gamma-Ge₃N₄ by DFT-PBEsol -> energy relative to the I4̄3d phase 4.63 meV/atom
spinel Si₃N₄ by vdW-DF-C09 -> energy relative to the I4̄3d phase -37.14 meV/atom